ordered In0.5Ga0.5P0.5As0.5 (P222_1, orthorhombic) by r²SCAN → θ_D from the mean sound velocity 323.8 K
LaZnPS (R-3m), neutral Zn-on-La antisite, 32-atom cell, from the pure elements by GGA-PBEsol → formation energy 4.49 eV